Crystal, Space group, System, Functional, Ionization energy [eV]
BN, P-6m2, "sheet, 1 layer", HSE, 6.59